{"formula": "silicon carbide", "sg": "P-6m2", "measured": "SiC (6H, P63mc): density = 3.22 g/cm³ (ceramic, hot pressed, 92% 6H with minor other polytypes, minimal porosity)", "xc": "r²SCAN+rVV10", "unit-cell edge length a [Å]": 3.079, "c-axis lattice parameter [Å]": 6.828, "density [g cm⁻³]": 2.376, "average nearest-neighbour interatomic distance [Å]": 1.778, "average interlayer spacing [Å]": 3.414}
{"formula": "w-boron nitride", "sg": "P63mc", "case": "(10-10) surface plane, 6.6 Å film", "xc": "PBE", "IP [eV]": 5.75}